Compound; Theory; Equivalent oxide thickness teq [nm]
three-coordinated fluorine in 3-nm-thick HfO2 on top of 1.6-nm-thick SiO2 with a dipole potential step of +0.4 V; PBEsol; 2.28